[HSE12s] Mn2CoZn [P4mm, tetragonal] (remark: doubtful): lowest optical phonon at the zone centre (negative if imaginary) = 138.7 cm⁻¹
[vdW-DF2] KNaSn2Bi2 [P4mm, tetragonal]: lowest optical phonon at the zone centre (negative if imaginary) = 25.08 cm⁻¹